Na<sub>2</sub>TiF<sub>6</sub> (sodium fluorotitanate) in P-31m, with the lattice vectors of Na<sub>2</sub>ZrF<sub>6</sub>
functional: PBEsol
c<sub>33</sub>: 59.85 GPa
c<sub>44</sub>: 19.93 GPa
Poisson's ratio ν<sub>H</sub> in the Hill approximation: 0.230
aggregate compressional wave velocity V<sub>P</sub>: 4.398 km/s
transverse acoustic velocity v<sub>T</sub> in polycrystalline form: 2.605 km/s
elastic Debye temperature θ<sub>D</sub>: 356.2 K